Computed values

## bare Cu(111) vs. a-HfO2 (6.7 OH/nm²), initial uptake of tetrakis(tert-butoxo)hafnium after the inhibitor (dimethylamino)trimethylsilane (100 Pa; a layer with a one-molecule gap in each cell wherever it stays), precursor gas at 10 Pa
transition-state theory on optB88-vdW//r2SCAN+rVV10 (no better than guessing on published processes) results
remark: r2SCAN+rVV10 missed its lab check on sticking probabilities; first steps on ideal surfaces, not a film's selectivity; one patch of a glass that a learned potential made; the limits are for a further step that takes 1 s or no time; this approach missed its lab check on selectivity; uptake on HfO2 is rough
lower limit of log10 of the uptake rate on Cu(111) over that on HfO2 (150 °C): -0.5
lower limit of log10 of the uptake rate on Cu(111) over that on HfO2 (250 °C): 5.8
upper limit of log10 of the uptake rate on Cu(111) over that on HfO2 (150 °C): 9.0
upper limit of log10 of the uptake rate on Cu(111) over that on HfO2 (250 °C): 8.8